Al2Ti [Cmmm], Al on Ti's site paired with one Ti vacancy, with the a axis shorter than b by r2SCAN + transition-state theory with r2SCAN vibrations (remark: this method missed its lab check on diffusion in compounds; uses lower magnetic states in which it wasn't relaxed) -> log10(D_defect,a / cm² s⁻¹) at 300 °C -22.6
MoBr3 adsorbed on Mo(110) precovered with 5.3 Br per nm², 1.12 nm² cell by RPBE//rev-vdW-DF2 (remark: the same calculation in rev-vdW-DF2 missed its lab check on clean surfaces) -> ΔE_ads (negative for stable adsorption) -1.84 eV
[Sn(SO4)(H2O)3] in water, seesaw, singlet, ligand bound by 1 sulfuryl O; ligand, in any protonation state: sulfate by B3LYP-D4/C-PCM with 12 explicit outer waters -> mean bond length from Sn to the ligand's sulfuryl O 2.220 Å, average Sn–O distance to the coordinated water molecules 2.404 Å, count of donated hydrogen bonds to outer-sphere water 3, no. of H-bonds accepted from outer H₂O 5
Ba3Al5 [P6_3/mmc], relaxed using the r2SCAN functional by r2SCAN + Boltzmann transport with a constant mean free path (remark: not checked against measurements) -> transverse orbital magnetoresistance Δρ/ρ at Bλ = 100 T nm (averaged over three axes) 3.1 %, transverse orbital magnetoresistance Δρ/ρ at Bλ = 1000 T nm (averaged over three axes) 49 %, three-axis-averaged longitudinal orbital magnetoresistance at Bλ = 100 T·nm 1.6 %, three-axis-averaged longitudinal orbital magnetoresistance at Bλ = 1000 T·nm 20 %
diamond cubic Si [Fd-3m], C_Si-Sn_Si complex, charge 0, atom: C with 3 Si at 1.98 Å and 1 Sn at 2.28 Å, part of the defect by HSE06 ΔSCF on r2SCAN geometries (remark: such values missed their lab check; one k-point can split like atoms by about 0.3 eV) -> C 1s core-level binding energy shift relative to substitutional C on the Si site in charge state 0 -0.28 eV
bare Cu(111), reaction HfCp(NMe2)3 → C11H22HfN3* + H* (by C-H scission; HfCp(NMe2)3 = (cyclopentadienyl)tris(dimethylamido)hafnium) at a full inhibitor layer of HCOOH (bound by HCOOH → CHO2* + ½ H2; 6.7 per nm²), less one molecule per cell,, 1.48 nm² cell, gas at 10 Pa by transition-state theory on rev-vdW-DF2//r2SCAN+rVV10 (remark: not checked against measurements; assumes that the H is carried off; with estimated vibrations) -> log10(net TOF / s⁻¹) at 150 °C, without competing reactions 3.8, log10(net TOF / s⁻¹) at 250 °C, without competing reactions 2.7, log10(net TOF / s⁻¹) at 350 °C, without competing reactions 1.9
the gas-phase dissociative ionization e⁻ + BHI2 → BI2 + H⁺ + 2 e⁻ by CCSD(T)//ωB97X-D3(BJ) (remark: not checked against measurements) -> thermodynamic threshold (T = 0 K) 17.88 eV
reaction Al(EtCp)(CH3)2* → Al(EtCp)(CH3)* + CH3* on Al/Ni-terminated NiAl(110) by RPBE//rev-vdW-DF2 (remark: the top lies below the separated reactants or products) -> saddle-point energy with respect to the gaseous reactant 0.59 eV
neutral Cr atom interacting with a neutral Zn atom in vacuum, zero of energy at infinitely separated atoms, lowest electronic state obtained by scalar-relativistic ωB97M-V (remark: not checked against measurements) -> interatomic potential at 1.2 Å 37.95 eV, interatomic potential at 1.3 Å 25.56 eV, interatomic potential at 1.4 Å 17.21 eV, interatomic potential at 1.5 Å 11.61 eV, interatomic potential at 1.6 Å 7.844 eV, interatomic potential at 1.8 Å 3.473 eV
alpha-quartz SiO2, As_Si-N_O complex, charge -1, spin 1/2, about C1 symmetry, nucleus: O with 1 Si at 1.60 Å and 1 As at 1.95 Å, 1.95 Å from the atom with the most spin by HSE06 (remark: this charge is never the stable one; the sign means little, as η is near 1) -> ¹⁷O NQCC -4.74 MHz, η 0.97
GaAl7N8 [Cm], Ru_Ga, chemically ordered alloy by DD-RSH-CAM (remark: less sure for a partly filled d or f shell) -> acceptor ionization energy (0/-1) 3.64 eV, (0/-1) charge transition level below the CBM 2.34 eV, (-1/-2) charge transition level above the VBM 4.94 eV, (-1/-2) charge transition level below the CBM 1.04 eV
[1-100] symmetric tilt grain boundary with (11-22) boundary plane in hcp Zr by PBEsol (remark: the same calculation in r2SCAN missed its lab check; a lower structure may exist; the boundary is a wide layer; sensitive to the k-points) -> grain boundary energy 0.226 J m-2
the gas-phase reaction La(iPr-fmd)3 → La(iPr-fmd)2 + iPr-fmd, iPr-fmd: N,N'-diisopropylformamidinato by a collision-limit estimate on r2SCAN-D4//PBE0-D3(BJ) (remark: not checked against measurements) -> upper-limit estimate of log10(k∞ / s⁻¹) at T = 200 °C -27.7, upper-limit estimate of log10(k∞ / s⁻¹) at T = 300 °C -18.9, upper-limit estimate of log10(k∞ / s⁻¹) at T = 400 °C -12.8
TiO2 (rutile, P4₂/mnm, clean (110) surface), ligand transfer O* + CCl4 → O-CCl3* + Cl*, which hands Cl to a top Ti atom (originally bonded to 5 O), 1.15 nm² surface cell by r2SCAN+rVV10 (remark: not checked against measurements; other bonds change too; sensitive to the slab's thickness; the saddle may be that of another motion) -> energy barrier for the back reaction 3.14 eV
reaction N2* → 2 N* on N/Ti-terminated TiN(100) by r2SCAN+rVV10//rev-vdW-DF2 (remark: the same calculation in rev-vdW-DF2 missed its lab check; a much lower path may exist) -> reaction barrier measured from the adsorbed reactant 3.59 eV, saddle-point energy with respect to the gaseous reactant 3.05 eV
gas-phase reaction Al(N(CH3)2)2(Me-amd) → Al(CH3NC(CH2)NCH3)(N(CH3)2) + HN(CH3)2, Me-amd: N,N'-dimethylacetamidinate by optB88-vdW//PBE0-D3(BJ) (remark: the same calculation in ωB97M-V missed its lab check on main-group barriers; the saddle lies below the separated products) -> ΔH‡ at 298 K for one step 156.0 kJ mol⁻¹